With r2SCAN meta-GGA, we obtain for an O atom (bonded to 1 In, 1 Ga and 2 Zn; 2.79 Å from the defect) at interstitial H (charge -1; as a hydroxyl; nearest metals Zn at 2.5 Å, Ga at 2.6 Å, Ga at 2.6 Å, Zn at 2.7 Å and In at 3.0 Å) in amorphous-phase InGaZnO4 (remark: such values missed their lab check; a learned potential made the glass; it may ionize in a larger cell; metals trap two of the electrons, and in HSE06 such forms are almost never as stable as charge +1; includes a lasting rearrangement of the glass) a ¹⁷O C_Q of -2.67 MHz and a η (EFG) of 0.80.